DFT results

1. amorphous InGaZnO4, O atom (bonded to 1 In, 2 Ga and 1 Zn; 3.64 Å from the defect) at interstitial H (charge -1; as a hydroxyl; nearest metals Ga at 2.5 Å, In at 2.7 Å, In at 2.9 Å, In at 2.9 Å and Zn at 3.0 Å): r2SCAN meta-GGA (remark: such values missed their lab check; a learned potential made the glass; it may ionize in a larger cell; metals trap two of the electrons, and in HSE06 such forms are almost never as stable as charge +1; includes a lasting rearrangement of the glass) NQCC C_Q for ¹⁷O 3.52 MHz, EFG tensor asymmetry 0.34